DFT results

| Formula | Case | Functional | Remark | Effective correlation energy U (charge +2) [eV] |
|---|---|---|---|---|
| Si on C's site near the interface of nitrided SiO2 on the polar faces of 4H-SiC | 0.7 Å into the 4H-SiC from interface 1, the Si face, (0001), of 4H-SiC against nitrided SiO2, at a site bonded to 4 Si | HSE06 | one site in one model; includes a wider rearrangement of the stack; its rebonding leaves an atom further out short of a bond; this method missed its lab check | 0.66 |